At the r²SCAN+rVV10 level, SnSb$_{7}$ (Pm, #6) shows a mean Bader effective charge Q$_{B}$ of Sn of 0.28 e and a mean Bader effective charge Q$_{B}$ of Sb of -0.04 e.